Simulation summary

Formula & Space group & Theory & Result \\
\hline
Ru$_5$Ta & Cmmm, no. 65 & PET-OMat-S (machine-learned potential) & shear modulus (Hill average) 118.2 GPa; Young's modulus (Hill average) 308.8 GPa; Poisson's ratio (Hill average) 0.306; longitudinal speed of sound in a polycrystal 5.691 km/s; transverse speed of sound in a polycrystal 3.008 km/s; elastic Debye temperature 410.2 K \\
HfKF$_5$ & Immm, no. 71 & GGA-PBEsol & shear modulus (Hill average) 12.77 GPa; Young's modulus (Hill average) 33.67 GPa; Poisson's ratio (Hill average) 0.319; longitudinal speed of sound in a polycrystal 3.579 km/s; transverse speed of sound in a polycrystal 1.847 km/s \\
CuPdSc & Cmcm, no. 63 & PET-OMat-S (machine-learned potential) & shear modulus (Hill average) 36.57 GPa; Young's modulus (Hill average) 98.82 GPa; Poisson's ratio (Hill average) 0.351; longitudinal speed of sound in a polycrystal 4.719 km/s; transverse speed of sound in a polycrystal 2.260 km/s; elastic Debye temperature 296.5 K \\
Zr8CoNi3 & P422 & EAM (force field) & shear modulus (Hill average) 36.17 GPa; Young's modulus (Hill average) 98.93 GPa; highest zone-centre vibration of the computed cell 263.8 cm⁻¹; energy of mixing from Zr2Co and Zr2Ni in the I4/mcm structure 0.394 meV/atom; Poisson's ratio (Hill average) 0.368; longitudinal speed of sound in a polycrystal 4.810 km/s \\
Rb3KSe2 & P-4m2 & PET-MAD-S 1.6 (machine-learned potential) & shear modulus (Hill average) 6.77 GPa; Young's modulus (Hill average) 17.70 GPa; elastic constant C11 24.28 GPa; elastic constant C12 12.17 GPa; elastic constant C13 9.45 GPa; elastic constant C33 26.98 GPa \\
Ga$_2$LaSb & P4/mmm, no. 123 & MACE-MPA-0 (machine-learned potential) & shear modulus (Hill average) 23.68 GPa; Young's modulus (Hill average) 62.13 GPa; elastic constant C11 85.68 GPa; elastic constant C12 48.73 GPa; elastic constant C13 41.43 GPa; elastic constant C33 67.29 GPa \\
half-Heusler BiMgLi & F$\bar{4}$3m, no. 216 & PET-OMAD-S (machine-learned potential) & shear modulus (Hill average) 20.83 GPa; Young's modulus (Hill average) 50.95 GPa; elastic constant C11 52.87 GPa; elastic constant C12 19.52 GPa; elastic constant C44 24.18 GPa; Poisson's ratio (Hill average) 0.223 \\
IrTi$_5$ & P4/mmm, no. 123 & PET-OMat-S (machine-learned potential) & shear modulus (Hill average) 51.87 GPa; Young's modulus (Hill average) 136.6 GPa; elastic constant C11 197.7 GPa; elastic constant C12 81.90 GPa; elastic constant C13 103.9 GPa; elastic constant C33 145.3 GPa \\